r2SCAN predicts that monoclinic ScCaCF (P2_1/m, no. 11) has a formation energy per atom of -1.72 eV/atom.
r2SCAN predicts that triclinic Sn3In2Si2 (P1, no. 1) (spin polarization neglected) has a formation energy per atom of 0.06 eV/atom.
PBEsol+U+V (U and V by linear response) predicts that orthorhombic VMnMg2O4 (Pmma, no. 51) (element: V) has a largest magnetic moment on any atom calculated with PBEsol+U+V of 4.16 μ_B.
r2SCAN predicts that monoclinic NbFeCaSrO6 (Cc, no. 9) has a largest atomic magnetic moment of 3.81 μ_B, a μ0M of 0.00 T and an energy of the lowest non-ferromagnetic order relative to the ferromagnetic state of -181 meV per magnetic atom.